First-principles data

Sr₂Pd₂Mn₂Si₃Ge (C2, no. 5); HISS; theoretical Eg 0.00 eV
HfV₅C₃N₃ (P3m1, no. 156); PBEsol; min. optical phonon freq. at Γ (imag. as negative) 68.22 cm⁻¹; phonon resistivity ρph perpendicular to c at T = 300 K 63.09 micro-ohm cm; phonon-limited electrical resistivity ρc at 300 K 154.2 micro-ohm cm; electron-phonon coupling parameter 1.514; electron mean free path at 300 K 2.779 nm
MoPt (Amm2); HSE06; E_form -0.28 eV atom⁻¹
TiO2 (P21/c), on the lattice of HfO2; r²SCAN; ⟨dNN⟩ 1.849 Å; mean bond length between the Ti site and its 7 nearest neighbours 2.187 Å